Computed values

bare Cu(110) surface, surface Cu atom (bonded to H and 7 Cu, and to Si of the adsorbate; 0.1 Å above the adsorbate-free surface's top heavy atom; one of 2 alike) beside the adsorbed product of the step SiH2Cl2 → SiH2Cl* + Cl*, areal coverage of 0.93 per square nanometer by RPBE ΔSCF on r²SCAN+rVV10 geometries (remark: its lab check passed, but had no case like this; the product may have lower forms) => BE(Cu 2p3/2) relative to the Fermi edge with single-line experimental calibration 933.06 eV, ΔBE(Cu 2p3/2) vs. the substrate peak 0.25 eV
wurtzite AlN (space group P63mc), Sb on N's site, charge +2, spin 1, about Cs symmetry, nucleus: Sb with 4 Al at 2.44 to 2.56 Å, part of the defect and with the most spin by PBEsol on HSE06 geometries => C$_Q$(¹²¹Sb) 739 MHz, spin density integrated over the atom's Voronoi cell 0.790 electrons
amorphous mixed oxide of indium, gallium and zinc in the atomic proportions 1:3:6, Zn atom (bonded to 4 O; 3.93 Å from the defect) at an O vacancy holding one H (charge +1; as H on metal; the missing O was bonded to 1 Ga and 2 Zn; nearest metals Zn at 1.8 Å, Ga at 1.8 Å, Ga at 2.8 Å, Zn at 2.9 Å and Zn at 3.4 Å) by DFT-r2SCAN (remark: not checked against measurements; a learned potential made the glass; without the cell's charged background, about 0.2 eV higher per unit of positive charge; with the core hole its sign may differ) => initial-state ΔBE(Zn 1s) vs. the Zn mean in the defect-free film 0.28 eV, Zn 1s binding energy shift in the initial-state approximation, relative to the same atom without the defect 0.06 eV
monoclinic HfO$_2$, defect pair of an O vacancy and a Si-on-Hf substitution ($\mathrm{V_{O}}$–$\mathrm{Si_{Hf}}$), at the O site with 3 Hf neighbors (average distance 2.08 Å), spin moment 1 μB in the +1 charge state and 0 μB in the 0 charge state, with the +1 charge state in a metastable structure by DFT-r2SCAN (remark: one charge is never the lowest (negative U); the host also self-traps holes; such energies were too low in their lab check) => vertical emission energy for radiative capture of a hole by the defect in charge state 0 1.28 eV, vertical photoionization energy for hole emission from charge state +1 4.00 eV
adsorbed iron cluster of 4 atoms on clean GaN(10$\bar{1}$0), no reaction with the surface by r²SCAN+rVV10 (remark: this method missed its lab check; rests on an intact structure that is metastable against reacting with the surface; the flat form isn't level) => total energy difference, heaped or upright configuration minus flat-lying configuration 0.51 eV
third transition state in the aqueous cleavage of the Si-Si bond of Si(SiH3)(OH)2-SiH3 (a cluster model of silicon) by water, 6 further explicit waters, in pure water, associative path; at this point: H transfer by B3LYP-D4/C-PCM => r(Si–Si_leaving) 4.115 Å, imaginary frequency (absolute value) 580 cm-1
pristine (0001) face of the α polymorph of Al$_2$O$_3$, ordered monolayer of the phosphonic acid C11H26NO3P (R-PO(OH)2 → RPO3H* + H*, R = 11-aminoundecyl, H* on a surface anion) by r²SCAN+rVV10 on rev-vdW-DF2 geometries (remark: this kind of calculation missed its lab check; at one density or more, protons moved, so the layer isn't quite the equation's product; at one density or more, includes a rearrangement of the surface) => surface coverage that minimizes the energy per molecule (out of 2.56, 3.41 and 5.11) 2.56 molecules/nm²
the reaction Al(CH3)3F* → Al(CH3)2F* + CH3* on Pt(111) by harmonic transition-state theory on rev-vdW-DF2 (remark: this method missed its lab check on barriers; a bond is so stretched that an adsorbate may be little more than its pieces) => log10 k$_f$(200 °C) in s⁻¹ 11.0, log10 k$_f$(300 °C) in s⁻¹ 11.3, log10 k$_f$(400 °C) in s⁻¹ 11.5, log10 of the reverse reaction rate per site in s⁻¹ at unit coverages and 300 °C 4.5
H interstitial in amorphous SnO$_2$, mean over sites, E$_F$ = E$_{CBM}$, vs. ½H$_2$ by HISS (remark: a learned potential made the glass; not checked against measurements) => E$_{form}$, charge state +1 -1.20 eV, E$_f$ (q = -1, hydride only at q = -1) 1.21 eV
cubic CdTe, Zn-on-Cd substitution ($\mathrm{Zn_{Cd}}$), under the most favourable growth conditions for the dopant, Δμ_Zn = -0.04 eV and Δμ_Cd = 0 eV relative to the elemental phases by r²SCAN+rVV10 with HSE06 band edges (remark: not checked against measurements) => defect formation energy at the valence band maximum (q = 0) 0.08 eV, midgap formation energy 0.08 eV
shorted metal-ferroelectric-metal structure of Pca2_1 ZrO$_2$(001) with W(110) as top and bottom electrodes, 8 cation planes thick, bcc W strained to fit the film, abrupt single-domain model, polarization counted from cubic fluorite, with 1/2 O removed and 1/2 N added for each outermost cation at its top interface, polarized away from the top interface by r²SCAN+rVV10 (remark: not checked against measurements) => n-type Schottky barrier shift at the top interface with respect to the stoichiometric case -0.12 eV
surface reaction NH$_3$_ads → NH$_2$_ads + H_ads on Ir(111) with 1.9 × 10¹⁴ cm⁻² of preadsorbed CH$_2$CHCH$_2$, simulation cell of 1.03 nm² in the surface plane by optB88-vdW//rev-vdW-DF2 (remark: the same calculation in rev-vdW-DF2 missed its lab check on clean surfaces' barriers) => reaction barrier measured from the adsorbed reactant 1.20 eV, activation barrier for the back reaction starting from separately adsorbed products 0.94 eV, change in apparent activation energy relative to the clean surface, both measured from the gas phase 0.18 eV
the gas-phase ligand exchange Co(Me-amd)2 + Al(CH3)3 → Co(Me-amd)(CH3) + Al(Me-amd)(CH3)2, Me-amd: N,N'-dimethylacetamidinate by transition-state theory with Eckart tunneling on PW6B95-D3(BJ)//ωB97X-D3(BJ) (remark: not checked against measurements; in ωB97M-V at 300 °C it's limited by collisions, so only an upper bound; overstated, as the saddle lies below the reactants) => log10 k$_{HPL}$ at 100 °C (k in cm³/molecule/s) -9.5, log10 k$_{HPL}$ at 200 °C (k in cm³/molecule/s) -9.5, log10 k$_{HPL}$ at 300 °C (k in cm³/molecule/s) -9.6, log10 k$_{HPL}$ at 400 °C (k in cm³/molecule/s) -10.2
dissociation of adsorbed NH$_3$ to adsorbed NH$_2$ and H on Mo(110) with 2.3 preadsorbed acetylacetonate ligands per nm², 1.75 nm² cell, acac: acetylacetonate by r²SCAN+rVV10//rev-vdW-DF2 (remark: the same calculation in rev-vdW-DF2 missed its lab check on clean surfaces' barriers; the layer rearranges into a lower form than its reference; the layer has a lower arrangement that the search missed) => activation barrier for the back reaction starting from separately adsorbed products 1.59 eV
the reaction Al(CH3)* → Al* + CH3* on Al/Rh-terminated RhAl(110) precovered with 5.9 P per nm², 1.01 nm² cell by rev-vdW-DF2 (remark: this method missed its lab check on clean surfaces' barriers; the surface itself rearranges; the barrier may be too low, as DFT didn't follow the whole path) => reaction barrier measured from the adsorbed reactant 1.43 eV, activation barrier for the back reaction starting from separately adsorbed products 1.32 eV, change in apparent activation energy relative to the clean surface, both measured from the gas phase -0.05 eV
interstitial H near the pseudomorphic Al$_{0.25}$Ga$_{0.75}$As/GaAs(001) interface, 0.1 Å into GaAs from interface 1, bonded to 1 As + 1 Ga at charge +1 and to 1 Ga at charge -1 by HISS (remark: one site in one model; shallow levels aren't counted) => energetically favoured charge state with E$_F$ at the top of the GaAs valence band 1 e, thermodynamically stable charge state at E$_F$ = E$_{CBM}$ in GaAs -1 e
ZrSi2 (space group Cmcm), dissolved In, rich limits set by the pure elements or spontaneous vacancies, ignoring other compounds by optB86b-vdW on r²SCAN geometries (remark: not checked against measurements) => equilibrium E$_a$ for interstitial diffusion from the ground-state site, Zr-rich 5.91 eV, equilibrium E$_a$ for interstitial diffusion from the ground-state site, Si-rich 4.91 eV
α-PdCl2(110), reaction Pd* + Cl* + H2(g) → PdH* + HCl(g) at a top Pd atom (originally bonded to 4 Cl), 1.55 nm² cell by r²SCAN+rVV10 (remark: not checked against measurements) => reaction energy of the ligand's uptake 0.94 eV
interstitial O near the interface of amorphous ZrO2 on amorphous SiO2, 0.8 Å into the amorphous ZrO2 from interface 1, bonded to 2 O at charge +2, bonded to 3 Zr at charge -2 by DFT-HSE06 (remark: one site in one model; a metastable level; the defect moves or rebonds away from this site; not converged with the cell's size; its depth differs with its charge; this method missed its lab check) => Fermi level above the amorphous SiO$_2$ VBM at which charge states -1 and -2 have equal formation energy 1.87 eV, trap depth below the conduction band of amorphous SiO$_2$, -1/-2 transition 5.60 eV
reactant-side complex (gas-phase insertion, MoO$_2$Cl$_2$ + GeH$_2$ → MoO$_2$(GeH$_2$Cl)Cl), singlet state by r²SCAN-D4//ωB97X-D3(BJ) (remark: not checked against measurements) => H$_{rel}$ (298 K, separated reactants as zero) -102.7 kJ/mol
hydroxylated α-cristobalite SiO$_2$(101) (single silanols, 4.9 OH/nm²), band of the symmetric Ir-C stretch of CH bonded to two C and Ir (one mode per cell) at the reacting site after the step O-H* + Ir(MeCp)(chd) → O-Ir(chd)* + MeCpH (chd = 1,3-cyclohexadiene), lateral cell size 1.6 nm² by r²SCAN+rVV10 (remark: not checked against measurements; the product may have lower forms) => IR intensity per cell from the dynamic dipole normal to the surface 3.8 km/mol
zircon-type HfSiO$_4$, Mn-on-Hf substitution ($\mathrm{Mn_{Hf}}$), spin state with total moment 4 μB for defect charge +1 and 3 μB for defect charge 0 by DD-r²SCAN (remark: the spin is unsure; such values missed their lab check) => E$_{em}$ for electron capture at q = +1 (vertical, if radiative) 5.78 eV, vertical electron photoionization energy of the defect in charge state 0 8.32 eV, vertical emission energy for radiative capture of a hole by the defect in charge state 0 0.27 eV, vertical photoionization energy for hole emission from charge state +1 2.80 eV
reaction 5 MoO$_2$Cl$_2$(g) + 3 SiCl$_4$(g) + 21 H$_2$(g) -> Mo$_5$Si$_3$(s) + 22 HCl(g) + 10 H$_2$O(g), per formula unit of Mo$_5$Si$_3$ by ωB97M(2) with measured sublimation enthalpies and rev-vdW-DF2's formation energy of the solid (remark: the same calculation in ωB97M-V missed its lab check) => ΔH_298K for the reaction 4.75 eV
Hf(NMe2)4 adsorbed on bare zinc-blende ZnS(110), not dissociated, surface concentration 0.82E14 cm-2 by RPBE-D3//r²SCAN+rVV10 (remark: the same calculation in r2SCAN+rVV10 missed its lab check) => adsorbate binding energy E$_b$ (more negative = stronger binding) -1.59 eV